Calculated properties

Q: What does hybrid DFT (HSE06) give for oxygen interstitial near the heterointerface of an amorphous SiO2 film on amorphous InGaZnO4 (interface 1, 4.7 Å into a-InGaZnO4, bonds to 1 Ga + 1 In + 1 O (q = +2) and to 2 Ga + 2 In (q = -2)) (remark: one site in one model; the glass itself may hold the carrier; includes a wider rearrangement of the stack; the defect moves or rebonds away from this site; not converged with the cell's size; this method missed its lab check)?
A: The transition level above valence band of amorphous InGaZnO4 (0/-2) is 1.94 eV, the transition level below conduction band of amorphous InGaZnO4 (0/-2) is 0.69 eV, the transition level above valence band of amorphous SiO2 (0/-2) is 2.29 eV and the transition level below conduction band of amorphous SiO2 (0/-2) is 5.18 eV.